First-principles data

[r2SCAN+rVV10] Ru substituting for Co at the coincidence interface of Si-terminated CoSi2(111) with two sheets of graphene, most stable site, one solute atom per 1.10 nm², matched at 3:7 surface cells, rotated by 10.9°, graphene strained by 0.1% and 0.1% (remark: an idealized interface, with no sites tried inside the graphene): shortest Ru-Si distance from the solute = 2.36 Å, Bader charge of the Ru solute = -1.34 e, Voronoi volume of the Ru solute = 15.0 Å³